First-principles data

monoclinic HfO2 [P21/c], interstitial Hf, in its lowest form at each charge; HSE06 (remark: the supercell may bias an open shell's anisotropy; not checked against measurements); slope of the formation energy with tensile biaxial strain in the (001) plane (charge +3, Fermi level at the valence band top) -204 meV/%; slope of the formation energy with tensile strain under uniaxial stress along [100] (charge +3, Fermi level at the valence band top) -31 meV/%